First-principles data

compound	symmetry	case	functional	remark	defect formation energy E^f for a mid-gap Fermi level [eV]	most stable charge state with the Fermi level at midgap [e]
CuAu-ordered GaAlAs2	P-4m2	interstitial F, an ordered alloy, with the pure elements as reservoirs	rev-vdW-DF2 with HSE06 band edges	a lower state may be missing; not checked against measurements	-2.98	-1
diamond (carbon)	-	substitutional nitrogen (NC), Δμi = 0 for all elements, relative to the elemental phases	r²SCAN with HSE06 band edges	not checked against measurements	3.04	1